DFT results

At the HISS level, NaLiSnO3 [C2] (remark: doubtful: it includes the strain energy of another functional's geometry) shows a ΔE_mix vs. C2/c Na2SnO3 and C2/c Li2SnO3 of 44.80 meV atom⁻¹.
At the r2SCAN+SOC level, VSnSSe3 [Cm] (on the lattice of ZrSnSSe3) shows a computed bandgap energy of 0.00 eV.